{"compound": "Mo4SSe4Te3", "space_group": "Cm", "system": "neutral S-on-Mo antisite (next to 2 Se and 4 Te), 24-atom cell, from the pure elements", "method": "MACE-MPA-0 (machine-learned potential)", "remark": "doubtful: it includes the strain energy of another functional's geometry", "formation energy [eV]": 3.1}